First-principles data

As on In's site in InAsSe3 [C2/m] was studied in DD-RSH-CAM (remark: further charges may be stable), where its ε(+/0) − Ev equals 0.09 eV and its Ec − ε(+/0) equals 1.11 eV. Within DFT-HSE06, a C–N defect pair (CO–NO) in α-aluminium oxide [R-3c, #167] (remark: the host may rearrange around C_O–N_O(+3)) is found to have a total magnetisation (charge state +3) of 0 μB. Within r²SCAN+rVV10, the (100) surface plane of tetragonal ZrSnBi [P4/nmm, #129] (half a plane of ZrSnBi termination above ZrSnBi) is found to have a vacuum work function of 4.34 eV. Within r²SCAN+U, the (110) surface plane of orthorhombic SrV3O7 [Pnma, #62] (O termination above V) is found to have a m_loc of the uppermost V sites of 1.19 μB.